First-principles data

Task: estimate the r²SCAN result for Cu2ZnSnSeS3 (P1).
Answer: highest polar LO phonon frequency 347 1/cm

Task: estimate the r²SCAN result for half-Heusler TaIrGe.
Answer: highest polar LO phonon frequency 246 1/cm